DFT results

According to r²SCAN, Ta5Ru6Cu (space group Immm) has a density of states at the Fermi level of 0.55 per eV per atom.

At the r²SCAN level, monoclinic MgNi₆Al₃ (space group P2₁/m) shows a density of states at the Fermi level of 0.52 per eV per atom.

According to r2SCAN+rVV10, tetragonal La₄Zn₃Bi₈ (space group I4̄2m) has a density of states at the Fermi level of 0.26 per eV per atom.

According to r²SCAN, tetragonal NbRhIrGa (space group I4̄m2) has a density of states at the Fermi level of 0.27 per eV per atom.